{"compound": "disilicon dinitride oxide (Si₂N₂O)", "space_group": "Cmc2₁", "system": "N_O-N_O, Q = -1, S = 1/2, point group ~Cs", "method": "hybrid DFT (HSE06)", "remark": "this charge is never the stable one", "net spin on all the N atoms [electrons]": 0.98, "net spin on all the O atoms [electrons]": 0.01, "net spin on all the Si atoms [electrons]": 0.01}
{"compound": "β-silicon nitride", "space_group": "P6₃/m", "system": "Os_Si center, Q = +1, S = 1/2, point group ~Cs", "method": "hybrid DFT (HSE06)", "net spin on all the N atoms [electrons]": 0.39, "net spin on all the Os atoms [electrons]": 0.57, "net spin on all the Si atoms [electrons]": 0.04}